Calculated properties

bare Mo(110) versus amorphous Si3N4 with 4.3 NH2 and 4.3 NH per nm², initial uptake of MoCl5 after the inhibitor pyridine (100 Pa; a full layer wherever it stays), precursor at 10 Pa
functional: transition-state theory on r2SCAN+rVV10 (no better than guessing on published processes)
remark: this method missed its lab check on sticking probabilities; first steps on ideal surfaces, not a film's selectivity; one patch of a glass that a learned potential made; the slab has a lower form; this approach missed its lab check on selectivity; uptake on Mo(110) may be too high; uptake on Si3N4 may be too high
base-10 logarithm of the uptake rate on Mo(110) relative to Si3N4 at 250 °C: 0.0
base-10 logarithm of the uptake rate on Mo(110) relative to Si3N4 at 400 °C: 0.1